Al(C2H5)3/RhAl(110) adsorption system (Al/Rh-terminated, precovered with 15.8 Rh atoms nm⁻²), 1.01 nm² of surface per periodic cell by r²SCAN+rVV10//rev-vdW-DF2 (remark: the same calculation in rev-vdW-DF2 missed its lab check on clean surfaces; an adsorbed state may be short-lived; it may split as it lands) → adsorption energy (negative if bound) -3.54 eV, change in adsorption energy from the clean surface (positive if weaker) -1.55 eV
prereaction complex for gas-phase formation of Ni(SiH2Cl)Cl3 from NiCl2 and SiH2Cl2 by oxidative addition (OA), S = 1 by r²SCAN-D4//ωB97X-D3(BJ) (remark: not checked against measurements) → enthalpy at 298 K relative to the separated reactants -38.3 kJ/mol
sinoite (Si2N2O), cobalt on the silicon site, charge -2, spin 3/2, about C1 symmetry, nucleus: N with 2 Si at 1.65 Å and 1 Co at 1.96 Å, 1.96 Å from the atom with the most spin, the higher in isotropic coupling's size of 2 such by HSE06 → net p spin on the atom (in its PAW sphere) 0.025 electrons
Al (Fm-3m), randomly placed Sb atoms on Al sites, 12.0 per 100 lattice sites, atoms at rest, averaged over directions by r²SCAN + Kubo-Greenwood on PBEsol geometries (remark: a cell changed shape, which a film might not allow) → residual resistivity 11.3 μΩ cm, residual resistivity per defect concentration 0.94 μΩ cm per % of sites
SiH2Cl adsorbed at Co/Si-terminated CoSi(100) with 3.2 nm⁻² of pre-adsorbed Me-amd, 1.56 nm² cell, Me-amd: N,N'-dimethylacetamidinate by rev-vdW-DF2 (remark: this method missed its lab check on clean surfaces; the layer has a lower arrangement that the search missed; the clean surface's cell may differ in width) → change in adsorption energy from the clean surface (positive if weaker) 0.74 eV
monoclinic HfO2(-111) hydroxylated to 2.3 bridged and 2.3 terminal OH groups/nm², C atom (in C10H14IrO4; bonded to H and 2 C; one of 2 alike) of the adsorbed product of the step O-H* + Ir(acac)3 → O-Ir(acac)2* + Hacac, areal coverage of 0.76 per square nanometer by PBEsol ΔSCF on r²SCAN+rVV10 geometries (remark: its lab check passed, but had no case like this; the product may have lower forms) → core-level C 1s binding energy (from the vacuum level of the adsorbate-free surface, calibrated to one measured line) 289.34 eV
solid SnF4 (I4/mmm), etch reaction SnF4(s) + 3 Hacnac(g) → SnF(acnac)3(g) + 3 HF(g) (acnac = 4-iminopent-2-en-2-olate) by rev-vdW-DF2//r²SCAN+rVV10 (remark: only r2SCAN+rVV10 has a lab check's verdict) → overall reaction energy per atom removed 1.46 eV
In_As point defect near the HfO2/In-terminated InAs(001) heterointerface, 1.1 Å into the InAs from interface 2, the lower cation-terminated (001) face of InAs against HfO2, at a site bonded to 4 In by HSE06 (remark: one site in one model; includes a wider rearrangement of the stack; its depth differs with its charge; this method missed its lab check) → effective correlation energy U (charge 0) 0.46 eV
Nb migration along the Σ5 (210)[001] symmetric tilt grain boundary in fcc Rh by r2SCAN (remark: this method missed its lab check) → migration barrier of the pair of substitutional Nb and a vacancy on Rh sites (along [001]) 1.25 eV, migration barrier of the pair of substitutional Nb and a vacancy on Rh sites (along [1-20]) 1.51 eV, migration barrier of the Nb interstitial or interstitialcy (along [001]) 1.21 eV, migration barrier of the Nb interstitial or interstitialcy (along [1-20]) 1.51 eV
2H-WSe2, oxygen-chlorine pair (O_Se–Cl_Se), 2H polytype, at the measured lattice, charge 0, Cs symmetry, atom: the defect's O, with 3 W as neighbours by r2SCAN → single-atom (Einstein) wavenumber (stiffest axis, with all other atoms held) 500 cm-1, single-atom (Einstein) wavenumber (middle axis, with all other atoms held) 494 cm-1, single-atom (Einstein) wavenumber (softest axis, with all other atoms held) 480 cm-1
Sc/P co-doped tetragonal HfO2 (P42/nmc) with 3.12% Sc and 3.12% P on the cation sites, 0 GPa, Hf30ScPO64 quasirandom supercell, single configuration by r²SCAN+rVV10 (remark: this method missed its lab check; the cell is held, and may deform if free; linear only in small fields) → mean static permittivity (at fixed strain) 44.7, lowest principal static permittivity (at fixed strain) 21.0, middle principal static permittivity (at fixed strain) 53.9, highest principal static permittivity (at fixed strain) 59.3
clean β-Si3N4(0001) surface, Si atom (in Cl4Si2; bonded to 3 Cl and Si, and to N of the surface) of reacted Si2Cl6 (split into Cl4Si2 (on N and Si) and 2 × Cl (on Si)), areal coverage of 0.67 per square nanometer by r²SCAN ΔSCF on r²SCAN+rVV10 geometries (remark: its lab check passed, but had no case like this; the surface is metastable, as it has a lower form; other products may be lower) → core-level Si 2p3/2 binding energy (from the vacuum level of the adsorbate-free surface, calibrated to one measured line) 108.45 eV, core-level Si 2p3/2 binding-energy shift (relative to the substrate's own line) 1.65 eV, initial-state part of the Si 2p3/2 shift (relative to the substrate's own line) 2.04 eV, final-state (screening) part of the Si 2p3/2 shift (relative to the substrate's own line) -0.39 eV
α-cristobalite SiO2(101) surface with 4.9 single silanol groups/nm², reaction Zr-O-H* + InMe3 → Zr-O-InMe2* + CH4 (next cycle's ligand exchange; following O-H* + ZrCl4 → O-ZrCl3* + HCl and then O-ZrCl3* + H2O → O-ZrCl2(OH)* + HCl and then O-ZrCl2(OH)* + H2O → O-ZrCl(OH)2* + HCl and then O-ZrCl(OH)2* + H2O → O-Zr(OH)3* + HCl; the grafted Zr is bonded to one O and one OH of the surface), calculated in a cell of 1.63 square nanometers by transition-state theory on rev-vdW-DF2//r²SCAN+rVV10 (remark: r2SCAN+rVV10 missed its lab check on barriers) → log10 of the rate constant of crossing the barrier in s⁻¹ (from the adsorbed state, 300 °C) 7.7, log10 of the rate constant of crossing the barrier in s⁻¹ (from the adsorbed state, 400 °C) 8.3
amorphous In-Ga-Zn oxide (In:Ga:Zn = 2:3:1), In atom (bonded to 5 O; 3.17 Å from the defect) at interstitial H (charge +1; as a hydroxyl; nearest metals Ga at 2.5 Å, In at 2.7 Å, In at 2.9 Å, Zn at 3.1 Å and Ga at 3.1 Å) by r2SCAN (remark: such values missed their lab check, which had only other elements; a learned potential made the glass) → quadrupole coupling C_Q of ¹¹⁵In 185 MHz, field-gradient asymmetry η 0.32
clean (100) surface of germanium with p(2×2) ordering of buckled dimers, F atom (bonded to Ge of the surface; F-surface Ge 1.77 Å) of reacted SF4 (split into F2S (on Ge) and 2 × F (on Ge)), areal coverage of 0.78 per square nanometer by HSE06 ΔSCF on r²SCAN+rVV10 geometries (remark: its lab check passed, but had no case like this; other products may be lower) → core-level F 1s binding energy (from the vacuum level of the adsorbate-free surface, calibrated to one measured line) 688.39 eV
Y2O3 (bixbyite), (111) surface, no adsorbates, reaction Y* + 3 HCl(g) + 2 N2H4(g) → Y vacancy holding 3 H + YCl3(N2H4)2(g) at a top Y atom (originally bonded to 5 O), simulation cell with a 1.94 nm² cross-section parallel to the surface by ωB97M-V//r²SCAN+rVV10 (remark: not checked against measurements) → overall reaction energy per atom removed -3.02 eV
defect-free freestanding 1H-MoS2 monolayer with one C atom on it by HSE06-D3(BJ) on r²SCAN+rVV10 geometries (remark: barely checked against measurements; a lower state that displaces an atom of the sheet isn't counted) → binding energy (at its deepest site, against the free atom, positive if bound) 3.00 eV
one excess Mg atom in hydrogenated a-SiCN at 21 at.% H, total charge +2, EF halfway between the band edges, sample mean over cells with the metal at each cell's lowest-energy site by PBEsol on r²SCAN geometries (remark: not checked against measurements; the glass is a bond-switching model; the guest binds to a flaw of the glass in some cells) → solution energy (against bulk Mg) -0.24 eV, solution energy (against a free Mg atom) -1.96 eV
the aqueous oxidation of the Si-C bond of SiF3-CH2SiH3 (a cluster model of SiC or SiCO) by peracetic acid, 3 further explicit waters, etchant at 1 mol/L, multistep oxidation by ωB97M-V/SMD//B3LYP-D4 (remark: this method missed its lab check; probably too high, as this functional overestimates saddles with a long O-O bond) → Gibbs energy barrier at 25 °C (largest rise from the reactants or any minimum reached first) 127.6 kJ/mol, log10 of the Eyring rate per bond in s⁻¹ (25 °C, 1 mol/L of etchant) -9.6, log10 of the second-order Eyring rate constant per bond in L mol⁻¹ s⁻¹ (25 °C, dilute limit) -9.6
non-crystalline In-Ga oxide of metal composition In:Ga = 1:2, O atom (of a hydroxyl; neighbours Ga at 1.87 Å (which has 4 O), In at 2.17 Å (6 O); H at 1.016 Å; 1.02 Å from the defect) at interstitial H (charge +1; as a hydroxyl; nearest metals Ga at 2.3 Å, In at 2.5 Å, Ga at 2.7 Å, Ga at 2.8 Å and In at 3.1 Å), broadening of 1 eV, energy axis shifted so the ZnO peak matches experiment by r²SCAN with half a core hole (remark: such values missed their lab check; a learned potential made the glass) → onset of the O K-edge absorption (where the cross-section reaches 0.25 Mb) 533.71 eV, centroid of the O K-edge absorption (over 528 to 548 eV) 540.23 eV, peak energy of the O K-edge absorption (1st of 3 peaks) 535.1 eV, peak energy of the O K-edge absorption (2nd of 3 peaks) 541.0 eV, peak energy of the O K-edge absorption (3rd of 3 peaks) 546.6 eV
4H-SiC (P63mc), F on C's site next to Si on C's site, 4H polytype, charge +1, on the C site with 4 Si at 1.89 Å by r2SCAN (remark: such values missed their lab check; the frozen core may make Si's shifts 10 to 20% too large) → initial-state Si 2p binding-energy shift from the perfect crystal (one atom 1.5 Å from the defect's centre) -2.06 eV, initial-state Si 2p binding-energy shift from the perfect crystal (one atom 1.9 Å from the defect's centre) -0.22 eV, initial-state Si 2p binding-energy shift from the perfect crystal (mean over 2 atoms 2.4 Å from the defect's centre) 1.50 eV, initial-state Si 2p binding-energy shift from the perfect crystal (mean over 2 atoms 2.5 Å from the defect's centre) -0.15 eV, initial-state Si 2p binding-energy shift from the perfect crystal (one atom 2.9 Å from the defect's centre) 0.51 eV, initial-state Si 2p binding-energy shift from the perfect crystal (one atom 3.3 Å from the defect's centre) 0.40 eV
oxidative attack of H2O2 on the Si–Ge bond of the SiH2(GeH3)–GeH3 cluster model of SiGe in water, 1 M etchant, +6 explicit H2O, multi-step oxidation by PBE0-D3(BJ)/SMD//B3LYP-D4 (remark: this method missed its lab check; in ωB97M-V/SMD it lies below a neighboring minimum, so is no barrier from that side) → Gibbs energy of the first transition state relative to the separated reactants (Si-O forms and H transfer, 25 °C) 85.8 kJ/mol
gaseous VBr4, name: vanadium tetrabromide by binary-encounter-Bethe (BEB) theory on G0W0 levels//ωB97X-D3(BJ) (remark: not checked against measurements) → total electron-impact ionization cross section at 70 eV 20.1 Å², total electron-impact ionization cross section at 100 eV 19.0 Å², total electron-impact ionization cross section at 200 eV 14.5 Å², total electron-impact ionization cross section at 500 eV 8.27 Å², total electron-impact ionization cross section at 1000 eV 4.96 Å²
c-Si, tin-gold pair (Sn_Si–Au_Si), charge 0, spin 1/2, about Cs symmetry, nucleus: Si with 3 Si at 2.32 to 2.37 Å and 1 Au at 2.40 Å, with the most spin, mean of 2 alike by HSE06 (remark: the isotropic part lacks core polarization) → isotropic ²⁹Si hyperfine coupling a -91.4 MHz, axial ²⁹Si hyperfine coupling b (A∥ = a + 2b) -24.2 MHz